First-principles data

amorphous 1:3:2 indium-gallium-zinc oxide, O atom (bonded to 1 In, 1 Ga and 2 Zn; 2.93 Å from the defect) at an O vacancy holding two H (charge +2; as one H on metal and a hydroxyl; the missing O was bonded to 1 Ga and 3 Zn; nearest metals Ga at 1.7 Å, Zn at 2.1 Å, Zn at 2.2 Å, Zn at 2.7 Å and Ga at 3.0 Å) by r2SCAN (remark: not checked against measurements; a learned potential made the glass; includes a lasting rearrangement of the glass; without the cell's charged background, about 0.2 eV higher per unit of positive charge; with the core hole its sign may differ) -> initial-state ΔBE(O 1s) vs. the O mean in the defect-free film 0.02 eV, initial-state oxygen 1s core-electron binding energy minus that of the same atom without the defect 0.20 eV
Ga-Zn-O in the amorphous phase (Ga:Zn at. ratio 5:1), O atom (bonded to 3 Ga; 3.78 Å from the defect) at an O vacancy holding one H (charge +1; as H on metal; the missing O was bonded to 3 Ga; nearest metals Ga at 1.8 Å, Ga at 2.0 Å, Ga at 2.0 Å, Zn at 3.2 Å and Ga at 3.4 Å) by r2SCAN (remark: not checked against measurements; a learned potential made the glass; includes a lasting rearrangement of the glass; without the cell's charged background, about 0.2 eV higher per unit of positive charge; with the core hole its sign may differ) -> initial-state ΔBE(O 1s) vs. the O mean in the defect-free film -0.65 eV, initial-state oxygen 1s core-electron binding energy minus that of the same atom without the defect -0.23 eV
amorphous InGaZnO₄, O atom (bonded to 4 Zn; to 1 Ga and 2 Zn without the defect; 3.58 Å from the defect) at an O vacancy (charge 0; the missing O was bonded to 2 Ga and 1 Zn; nearest metals Ga at 2.3 Å, Zn at 2.7 Å, Ga at 3.1 Å, Ga at 3.2 Å and Zn at 3.5 Å) by r2SCAN (remark: not checked against measurements; a learned potential made the glass; includes a lasting rearrangement of the glass; with the core hole its sign may differ) -> initial-state ΔBE(O 1s) vs. the O mean in the defect-free film -0.05 eV, initial-state oxygen 1s core-electron binding energy minus that of the same atom without the defect -0.43 eV
amorphous 1:1:2 indium-gallium-zinc oxide, O atom (bonded to 1 Ga and 2 Zn; 2.00 Å from the defect) at an O vacancy holding two H (charge +2; as one H on metal and a hydroxyl; the missing O was bonded to 3 In and 1 Zn; nearest metals Zn at 1.9 Å, In at 2.0 Å, In at 2.3 Å, In at 2.9 Å and Zn at 3.7 Å) by r2SCAN (remark: not checked against measurements; a learned potential made the glass; without the cell's charged background, about 0.2 eV higher per unit of positive charge; with the core hole its sign may differ) -> initial-state ΔBE(O 1s) vs. the O mean in the defect-free film 0.20 eV, initial-state oxygen 1s core-electron binding energy minus that of the same atom without the defect 0.32 eV
In-Zn-O in the amorphous phase (In:Zn at. ratio 1:3), O atom (bonded to 4 Zn; 3.11 Å from the defect) at an O vacancy (charge +2; the missing O was bonded to 2 In and 2 Zn; nearest metals In at 1.6 Å, Zn at 2.8 Å, In at 2.8 Å, Zn at 3.2 Å and Zn at 3.2 Å) by r2SCAN (remark: not checked against measurements; a learned potential made the glass; includes a lasting rearrangement of the glass; without the cell's charged background, about 0.2 eV higher per unit of positive charge; with the core hole its sign may differ) -> initial-state ΔBE(O 1s) vs. the O mean in the defect-free film 0.23 eV, initial-state oxygen 1s core-electron binding energy minus that of the same atom without the defect -0.09 eV
amorphous 1:2:1 indium-gallium-zinc oxide, O atom (bonded to 1 In, 1 Ga and 1 Zn; 2.27 Å from the defect) at an O vacancy holding one H (charge -1; as H on metal; the missing O was bonded to 2 In and 1 Ga; nearest metals Ga at 1.6 Å, In at 1.9 Å, In at 2.3 Å, In at 3.2 Å and Zn at 3.3 Å) by r2SCAN (remark: not checked against measurements; a learned potential made the glass; metals trap two of the electrons, and in HSE06 such forms are almost never as stable as charge +1; without the cell's charged background, about 0.2 eV higher per unit of positive charge; with the core hole its sign may differ) -> initial-state ΔBE(O 1s) vs. the O mean in the defect-free film -0.23 eV, initial-state oxygen 1s core-electron binding energy minus that of the same atom without the defect 0.28 eV
Ga-Zn-O in the amorphous phase (Ga:Zn at. ratio 1:5), O atom (bonded to 3 Zn; 2.60 Å from the defect) at interstitial H (charge -1; as H on metal; nearest metals Zn at 1.6 Å, Zn at 1.8 Å, Zn at 2.6 Å, Ga at 2.9 Å and Zn at 3.2 Å) by r2SCAN (remark: not checked against measurements; a learned potential made the glass; usually not the lowest form at this charge; without the cell's charged background, about 0.2 eV higher per unit of positive charge; with the core hole its sign may differ) -> initial-state ΔBE(O 1s) vs. the O mean in the defect-free film -1.31 eV, initial-state oxygen 1s core-electron binding energy minus that of the same atom without the defect -0.37 eV
amorphous 2:1:1 indium-gallium-zinc oxide, O atom (bonded to 2 In and 1 Ga; to 2 In, 1 Ga and 1 Zn without the defect; 2.70 Å from the defect) at an O vacancy holding two H (charge 0; as two H on metals; the missing O was bonded to 2 Ga and 1 Zn; nearest metals Ga at 1.9 Å, Zn at 1.9 Å, Ga at 2.2 Å, Ga at 2.8 Å and In at 3.6 Å) by r2SCAN (remark: not checked against measurements; a learned potential made the glass; includes a lasting rearrangement of the glass; with the core hole its sign may differ) -> initial-state ΔBE(O 1s) vs. the O mean in the defect-free film 0.11 eV, initial-state oxygen 1s core-electron binding energy minus that of the same atom without the defect -0.15 eV
amorphous 1:1:4 indium-gallium-zinc oxide, O atom (bonded to 1 In and 3 Zn; to 1 In and 2 Zn without the defect; 3.30 Å from the defect) at interstitial H (charge +1; as a hydroxyl; nearest metals Zn at 2.3 Å, Ga at 2.4 Å, Ga at 2.7 Å, Zn at 2.8 Å and Zn at 3.2 Å) by r2SCAN (remark: not checked against measurements; a learned potential made the glass; includes a lasting rearrangement of the glass; without the cell's charged background, about 0.2 eV higher per unit of positive charge; with the core hole its sign may differ) -> initial-state ΔBE(O 1s) vs. the O mean in the defect-free film -0.09 eV, initial-state oxygen 1s core-electron binding energy minus that of the same atom without the defect 0.87 eV
In-Ga-O in the amorphous phase (In:Ga at. ratio 3:1), O atom (bonded to 3 In; 2.87 Å from the defect) at interstitial H (charge -1; as H on metal; nearest metals In at 1.8 Å, In at 2.0 Å, Ga at 3.3 Å, Ga at 3.4 Å and Ga at 3.5 Å) by r2SCAN (remark: not checked against measurements; a learned potential made the glass; usually not the lowest form at this charge; includes a lasting rearrangement of the glass; without the cell's charged background, about 0.2 eV higher per unit of positive charge; with the core hole its sign may differ) -> initial-state ΔBE(O 1s) vs. the O mean in the defect-free film -0.43 eV, initial-state oxygen 1s core-electron binding energy minus that of the same atom without the defect 0.20 eV
amorphous 3:1:1 indium-gallium-zinc oxide, O atom (bonded to 1 In, 1 Ga and 1 Zn; 3.15 Å from the defect) at an O vacancy holding one H (charge +1; as H on metal; the missing O was bonded to 2 In and 2 Zn; nearest metals Zn at 2.0 Å, In at 2.1 Å, In at 2.4 Å, Zn at 2.6 Å and Zn at 3.1 Å) by r2SCAN (remark: not checked against measurements; a learned potential made the glass; without the cell's charged background, about 0.2 eV higher per unit of positive charge; with the core hole its sign may differ) -> initial-state ΔBE(O 1s) vs. the O mean in the defect-free film 0.29 eV, initial-state oxygen 1s core-electron binding energy minus that of the same atom without the defect 0.06 eV
Ga-Zn-O in the amorphous phase (Ga:Zn at. ratio 1:1), O atom (bonded to 3 Ga; 3.70 Å from the defect) at an O vacancy (charge +2; the missing O was bonded to 2 Ga and 1 Zn; nearest metals Ga at 1.9 Å, Ga at 2.0 Å, Zn at 2.2 Å, Zn at 3.1 Å and Ga at 3.2 Å) by r2SCAN (remark: not checked against measurements; a learned potential made the glass; without the cell's charged background, about 0.2 eV higher per unit of positive charge; with the core hole its sign may differ) -> initial-state ΔBE(O 1s) vs. the O mean in the defect-free film 0.19 eV, initial-state oxygen 1s core-electron binding energy minus that of the same atom without the defect 0.25 eV
amorphous 2:1:2 indium-gallium-zinc oxide, O atom (bonded to 3 In and 1 Zn; 2.74 Å from the defect) at an O vacancy (charge 0; the missing O was bonded to 2 In and 2 Zn; nearest metals Zn at 1.6 Å, Zn at 1.7 Å, In at 1.9 Å, In at 2.6 Å and Ga at 3.4 Å) by r2SCAN (remark: not checked against measurements; a learned potential made the glass; with the core hole its sign may differ) -> initial-state ΔBE(O 1s) vs. the O mean in the defect-free film 0.38 eV, initial-state oxygen 1s core-electron binding energy minus that of the same atom without the defect 0.18 eV
amorphous In2O3, O atom (bonded to 4 In; 3.28 Å from the defect) at an O vacancy holding one H (charge -1; as H on metal; the missing O was bonded to 3 In; nearest metals In at 1.4 Å, In at 1.9 Å, In at 2.3 Å, In at 3.1 Å and In at 3.8 Å) by r2SCAN (remark: not checked against measurements; a learned potential made the glass; metals trap two of the electrons, and in HSE06 such forms are almost never as stable as charge +1; without the cell's charged background, about 0.2 eV higher per unit of positive charge; with the core hole its sign may differ) -> initial-state ΔBE(O 1s) vs. the O mean in the defect-free film -0.40 eV, initial-state oxygen 1s core-electron binding energy minus that of the same atom without the defect -0.04 eV
amorphous 5:1:6 indium-gallium-zinc oxide, O atom (bonded to 2 In and 2 Zn; 3.08 Å from the defect) at interstitial H (charge +1; as a hydroxyl; nearest metals Zn at 2.2 Å, Zn at 2.5 Å, In at 2.6 Å, In at 2.7 Å and Ga at 2.9 Å) by r2SCAN (remark: not checked against measurements; a learned potential made the glass; without the cell's charged background, about 0.2 eV higher per unit of positive charge; with the core hole its sign may differ) -> initial-state ΔBE(O 1s) vs. the O mean in the defect-free film -0.16 eV, initial-state oxygen 1s core-electron binding energy minus that of the same atom without the defect 0.22 eV
amorphous In-Zn oxide (In:Zn = 5:1), O atom (bonded to 3 In; 1.74 Å from the defect) at interstitial H (charge +1; as a hydroxyl; nearest metals In at 2.6 Å, In at 2.7 Å, In at 2.7 Å, In at 2.8 Å and In at 3.0 Å) by r2SCAN (remark: not checked against measurements; a learned potential made the glass; without the cell's charged background, about 0.2 eV higher per unit of positive charge; with the core hole its sign may differ) -> initial-state ΔBE(O 1s) vs. the O mean in the defect-free film 0.66 eV, initial-state oxygen 1s core-electron binding energy minus that of the same atom without the defect 0.50 eV
amorphous In-Ga-Zn oxide (In:Ga:Zn = 2:2:1), O atom (bonded to 3 Ga; 2.34 Å from the defect) at interstitial H (charge -1; as a hydroxyl; nearest metals Zn at 2.5 Å, Ga at 2.5 Å, In at 2.7 Å, Ga at 2.8 Å and Ga at 2.8 Å) by r2SCAN (remark: not checked against measurements; a learned potential made the glass; metals trap two of the electrons, and in HSE06 such forms are almost never as stable as charge +1; without the cell's charged background, about 0.2 eV higher per unit of positive charge; with the core hole its sign may differ) -> initial-state ΔBE(O 1s) vs. the O mean in the defect-free film 0.81 eV, initial-state oxygen 1s core-electron binding energy minus that of the same atom without the defect 0.04 eV
In-Ga-O in the amorphous phase (In:Ga at. ratio 1:1), O atom (bonded to 1 In and 2 Ga; 3.56 Å from the defect) at interstitial H (charge -1; as H on metal; nearest metals Ga at 1.7 Å, In at 2.0 Å, In at 2.7 Å, Ga at 3.0 Å and In at 3.6 Å) by r2SCAN (remark: not checked against measurements; a learned potential made the glass; usually not the lowest form at this charge; without the cell's charged background, about 0.2 eV higher per unit of positive charge; with the core hole its sign may differ) -> initial-state ΔBE(O 1s) vs. the O mean in the defect-free film 0.13 eV, initial-state oxygen 1s core-electron binding energy minus that of the same atom without the defect 0.04 eV
amorphous 10:1:1 indium-gallium-zinc oxide, O atom (bonded to 3 In; 3.04 Å from the defect) at an O vacancy (charge 0; the missing O was bonded to 4 In; nearest metals In at 2.0 Å, In at 2.0 Å, In at 2.5 Å, In at 3.0 Å and Zn at 3.4 Å) by r2SCAN (remark: not checked against measurements; a learned potential made the glass; it may ionize in a larger cell; with the core hole its sign may differ) -> initial-state ΔBE(O 1s) vs. the O mean in the defect-free film -0.42 eV, initial-state oxygen 1s core-electron binding energy minus that of the same atom without the defect 0.20 eV
amorphous 1:3:6 indium-gallium-zinc oxide, O atom (bonded to 1 Ga and 3 Zn; 3.58 Å from the defect) at an O vacancy (charge +2; the missing O was bonded to 1 In and 2 Zn; nearest metals In at 2.3 Å, Zn at 2.6 Å, Zn at 2.9 Å, Zn at 2.9 Å and Zn at 3.1 Å) by r2SCAN (remark: not checked against measurements; a learned potential made the glass; without the cell's charged background, about 0.2 eV higher per unit of positive charge; with the core hole its sign may differ) -> initial-state ΔBE(O 1s) vs. the O mean in the defect-free film 0.39 eV, initial-state oxygen 1s core-electron binding energy minus that of the same atom without the defect 0.00 eV